Simulation summary

Pd12GaTe20Cl3 (No. 164) was studied in r2SCAN+rVV10, where its magnetic moment per atom equals 0.0 Bohr magnetons per atom.

Within r2SCAN+rVV10, B4AsP3 (P-43m) is found to have a magnetic moment per atom of 0.0 Bohr magnetons per atom.

Within r2SCAN+rVV10, NaBi2OS2Cl (No. 129) is found to have a magnetic moment per atom of 0.0 Bohr magnetons per atom.

Within DFT-r2SCAN, KLaHf2Te2O12 (No. 7) is found to have a magnetic moment per atom of 0.0 Bohr magnetons per atom.

Within DFT-r2SCAN, MnNiP (No. 62) is found to have a magnetic moment per atom of 0.0 Bohr magnetons per atom.

Within DFT-r2SCAN, WNi9Pt2 (Immm) is found to have a magnetic moment per atom of 0.4 Bohr magnetons per atom.

Within r2SCANh, KTiON (No. 29) is found to have a magnetic moment per atom of 0.0 Bohr magnetons per atom.

Within DFT-r2SCAN, K4Ga2O3(O2)2 (No. 2) is found to have a magnetic moment per atom of 0.0 Bohr magnetons per atom.

D019 Ti3Ga (P63/mmc) was studied in DFT-r2SCAN, where its magnetic moment per atom equals 0.0 Bohr magnetons per atom.

Within DFT-r2SCAN, Hf3Zn2N (No. 227) (remark: the magnetic order is undecided) is found to have a magnetic moment per atom of 0.1 Bohr magnetons per atom.

V3Te3I (No. 156) was studied in r2SCAN+D4 (remark: the magnetic order is undecided), where its magnetic moment per atom equals 0.0 Bohr magnetons per atom.

Ca2FeO3I (P4/nmm) was studied in r2SCAN+rVV10, where its magnetic moment per atom equals 0.0 Bohr magnetons per atom.

Rb2Na3InO4 (No. 58) was studied in r2SCAN+rVV10, where its magnetic moment per atom equals 0.0 Bohr magnetons per atom.

Sr2SnTe4 (No. 40) was studied in r2SCAN+rVV10, where its magnetic moment per atom equals 0.0 Bohr magnetons per atom.

Ti4Ta2Ge3C4 (P-6m2) was studied in DFT-r2SCAN, where its magnetic moment per atom equals 0.0 Bohr magnetons per atom.

SrLa22ThOTe47 (No. 1) was studied in DFT-r2SCAN, where its magnetic moment per atom equals 0.0 Bohr magnetons per atom.

Within DFT-r2SCAN, Zr5IrTe3 (No. 12) is found to have a magnetic moment per atom of 0.0 Bohr magnetons per atom.

Ti2TaCN2 (No. 129) was studied in DFT-r2SCAN, where its magnetic moment per atom equals 0.0 Bohr magnetons per atom.

CuNbO3 (P-1) was studied in r2SCAN+U, where its magnetic moment per atom equals 0.0 Bohr magnetons per atom.

Within r2SCAN+rVV10, CdZn2Sn3N6 (No. 5) is found to have a magnetic moment per atom of 0.0 Bohr magnetons per atom.

W3Al5B (No. 63) was studied in DFT-r2SCAN, where its magnetic moment per atom equals 0.0 Bohr magnetons per atom.

Within r2SCANh, Mg7Cd3Zn2As8 (No. 25) is found to have a magnetic moment per atom of 0.0 Bohr magnetons per atom.

Within DFT-r2SCAN, Mg3InTi12N12S6 (No. 162) is found to have a magnetic moment per atom of 0.0 Bohr magnetons per atom.

LiGa4Al12As16 (No. 217) was studied in DFT-r2SCAN, where its magnetic moment per atom equals 0.0 Bohr magnetons per atom.

Within r2SCAN+D4, LiB22N22 (No. 12) (remark: the magnetic order is undecided) is found to have a magnetic moment per atom of 0.0 Bohr magnetons per atom.

Dy2O3 (No. 167) was studied in DFT-r2SCAN (remark: 4f moments left out), where its magnetic moment per atom equals 0.0 Bohr magnetons per atom.

NiW5Mo2S14 (No. 1) was studied in r2SCAN+rVV10, where its magnetic moment per atom equals 0.0 Bohr magnetons per atom.

β-AlH3 was studied in DFT-HSE06, where its magnetic moment per atom equals 0.0 Bohr magnetons per atom.

Rb6K12Tm5IrV12O48 (No. 162) was studied in DFT-r2SCAN (remark: 4f moments left out), where its magnetic moment per atom equals 0.0 Bohr magnetons per atom.

Within HSEsol, LiSr5GdMg5O12 (No. 11) (remark: the magnetic order is undecided) is found to have a magnetic moment per atom of 0.3 Bohr magnetons per atom.

TiNiAl5 (No. 123) was studied in DFT-r2SCAN, where its magnetic moment per atom equals 0.0 Bohr magnetons per atom.

Within r2SCANh, Sr15LaTa7TcO24N8 (No. 1) (remark: the magnetic order is undecided) is found to have a magnetic moment per atom of 0.1 Bohr magnetons per atom.